Calculated properties

When W(CO)6 on defective single-layer MoS2 (unsupported), with 1 in 16 S sites of the top S layer vacant (coverage 0.72 per nm², intact) is calculated with r2SCAN+rVV10 (remark: not checked against measurements; at best metastable, as a reacted form is lower in r2SCAN+rVV10), the adsorption energy, defined as E(adsorbate/surface) − E(surface) − E(free adsorbate) is -0.47 eV.
When As_Se in ordered Mg0.125Zn0.875Se (space group #216) (an ordered alloy, on the 16e site with 4 Zn neighbours at a mean 2.47 Å) is calculated with HSE06 (remark: the host's gap may be too narrow; not checked against measurements), the (+/0) defect level above the top of the valence band is 0.36 eV, the (+/0) defect level below the bottom of the conduction band is 2.14 eV, the (0/-) defect level above the top of the valence band is 0.67 eV and the (0/-) defect level below the bottom of the conduction band is 1.83 eV.
When vacancy-assisted scandium migration in Ru (space group #194) (on Ru's site, paired with a vacancy of Ru) is calculated with RPBE on r2SCAN geometries (remark: the same calculation in r2SCAN missed its lab check on differences between solutes), the Q with thermal equilibrium vacancies is 4.34 eV and the activation energy of diffusion at a fixed vacancy concentration is 1.69 eV.
When an N vacancy (charge 0; spin moment 1 μB; 5.1 Å into the amorphous Si3N4 from the interface at the Ga face (0001) of GaN; nearest its centre are Si at 1.4 Å, Si at 2.0 Å and N at 2.7 Å) in a stack of Si3N4 on the polar faces of GaN is calculated with PBEsol on HSE06 geometries (remark: atoms' shifts narrowly missed their lab check; one small model of the interface; includes a wider rearrangement of the stack; atoms move off their sites; a lower structure may be missing), the initial-state contribution to the defect-induced Si 2p binding-energy shift ΔEB of an individual atom 3.1 Å from the defect center (algebraically lower of 2 distinct shifts at that distance) is -0.80 eV, the defect-induced ΔEB(Si 2p) (initial state, one atom 3.1 Å from the defect center, higher of 2 distinct values there) is -0.26 eV, the initial-state N 1s core-level binding-energy shift from the defect, 2-atom mean at 3.1 Å from the defect's centre, sort ranked 3rd highest in value of 3 there is -0.33 eV, the defect-induced ΔEB(N 1s) (initial state, one atom 3.1 Å from the defect center, 2nd highest of 3 distinct values there) is -0.14 eV, the initial-state N 1s core-electron binding energy shift (ΔCEBE) induced by the defect on one atom lying 3.1 Å from its centre, the highest in value of 3 classes at that radius is 0.11 eV and the initial-state contribution to the defect-induced N 1s binding-energy shift ΔEB of an individual atom 3.2 Å from the defect center (algebraically lower of 2 distinct shifts at that distance) is -0.60 eV.
When an intermediate of the gas-phase ligand exchange Nb(N(CH3)2)5 + Al(CH3)3 → Nb(N(CH3)2)4(CH3) + Al(N(CH3)2)(CH3)2 (singlet, with both the old and the new bonds, off the path) is calculated with r2SCAN-D4//ωB97X-D3(BJ) (remark: not checked against measurements), the enthalpy at 298 K with respect to the infinitely separated reactants is -72.8 kJ mol⁻¹.
We ran r2SCAN + T-matrix and Boltzmann transport on C_O in wurtzite ZnO (space group #186) (charge +4, C relaxed off the site, like an interstitial beside a vacancy, no free-carrier scattering, 1e20 defects/cm³) (remark: this method missed its lab check on dopants that give free carriers; rough, as an atom is too loosely held to be harmonic) and found that its average mass-only phonon-defect scattering rate at 1.5 THz is 0.0029 ns⁻¹, its average mass-only phonon-defect scattering rate at 2 THz is 0.0089 ns⁻¹, its average mass-only phonon-defect scattering rate at 3 THz is 0.072 ns⁻¹ and its average mass-only phonon-defect scattering rate at 4 THz is 0.066 ns⁻¹.
When an O vacancy near the interface of monoclinic-phase HfO2(001) on an amorphous SiO2 layer (0.5 Å into the monoclinic HfO2 from interface 2, total charge +2, reaction: H in the O vacancy + H on a nearby anion → the vacancy + H2) is calculated with HISS (remark: one path at one site in one model; an end point may not be fully relaxed; more than one step, with one saddle converged; not checked against measurements), the barrier height for the reverse reaction is 0.83 eV.
We ran r2SCAN+rVV10 on an isolated slab with 6 metal-atom layers built from bulk P21/c Hf0.5Zr0.5O2 in the (-111) orientation (Hf and Zr in alternate planes, bare, doped with 1 La for Hf and 1 F for O per 44 Å² cell, dopants in the outermost cation layer) (remark: this method missed its lab check) and found that its E_seg vs. slab center (negative favors segregation) is -2.514 eV per La.
When AlAs (space group #216) (in uniaxial strain normal to (111), lateral lattice held) is calculated with r²SCAN, the stiffness of the softest long-wavelength acoustic mode at a tensile strain of 15% is 19.2 GPa.
When the La_Hf-Y_Hf associate in monoclinic HfO2 (charge -1, spin 1/2, about C1 symmetry, nucleus: Hf with 7 O at 2.01 to 2.33 Å, 2.06 Å from the atom with the most spin) is calculated with HSE06 (remark: this charge is never the stable one; the isotropic part lacks core polarization), the ¹⁷⁷Hf HFC principal value Aii (lowest in magnitude) is -23.3 MHz, the ¹⁷⁷Hf principal hyperfine coupling constant (middle by magnitude) is -25.2 MHz and the ¹⁷⁷Hf A-tensor eigenvalue of largest magnitude is -27.5 MHz.
When the band of the umbrella of CH3 bonded to N (2 modes per cell) at the reacting site before the step NMe2* + H* → HNMe2 (earlier: HNMe2 dissociates at a bond to H) on bare Rh(111) (1.0 nm² cell) is calculated with PBEsol (remark: not checked against measurements), the IR intensity per cell from the dynamic dipole normal to the surface is 4.4 km/mol.
When Mg_In in bixbyite In2O3 (space group #206) (on the In site with 6 O neighbours at a mean 2.19 Å, net spin 1 μB at charge 0 and 0 μB at charge -1, in a metastable form at charge -1) is calculated with DD-r2SCAN (remark: the same atoms are lower as another defect; from an extrapolated curve; such values missed their lab check), the Franck–Condon shift dFC in charge state 0, from the geometry of charge state -1 is 1.03 eV and the HR factor, q = 0, starting at the q = -1 geometry is 31.
We ran ωB97M-V/SMD//B3LYP-D4 on the breaking of the Al-N bond in a cluster model of AlN, AlCl2(H2O)-NH2, on reaction with HCl in the aqueous phase (3 further explicit waters, etchant at 1 mol/L, its parts already together, a path on which the metal first binds the new group) (remark: this method missed its lab check; the metal has fewer neighbors than in many solids, so may react far more easily than its film; the metal may hold too few waters; ωB97M-V's barriers on metals are below measured ones) and found that its gas-phase electronic component of the free-energy barrier at 25 °C is 120.8 kJ mol⁻¹, its solvation part of ΔG_act (continuum model, T = 25 °C) is -30.0 kJ mol⁻¹, its zero-point vibrational energy (ZPVE) contribution to the Gibbs energy of activation at 25 °C is -6.5 kJ mol⁻¹, its thermal enthalpy contribution to the Gibbs free energy of activation at 25 °C is 1.6 kJ mol⁻¹ and its activation entropy term −TΔS‡ at 25 °C is -2.1 kJ mol⁻¹.
We ran PBEsol on a 4-atom Sn cluster on the bare RuO2(110) surface (lowest flat-lying form) (remark: the slab's magnetism may be an artefact) and found that its min. d(Sn–Sn), intracluster is 2.96 Å, its shortest bond length to surface O is 2.07 Å, its Bader net charge on the supported cluster (positive = electron-deficient) is 3.15 e, its sum of the Hirshfeld spin moments of the cluster atoms is 0.0 Bohr magnetons and its E_adh (vs. isolated cluster at its as-adsorbed geometry, positive if bound) is 8.81 eV.
We ran r²SCAN on Cl trapped at a vacancy of Nb in NbC (space group #225) (Cl next to 5 Nb and 9 C, host C displaced off the lattice sites) and found that its Bader charge on Cl is -0.78 e and its QTAIM atomic basin volume of Cl is 15.9 Å3.
When an O atom (bonded to 2 Ga and 1 Zn at 1.85 to 1.94 Å) in amorphous oxide of Ga and Zn in the atomic ratio 2:1 (defect-free, quenched sample 4) is calculated with r²SCAN (remark: such values missed their lab check; a learned potential made the glass), the ¹⁷O QCC (C_Q) is 5.67 MHz and the η (EFG) is 0.55.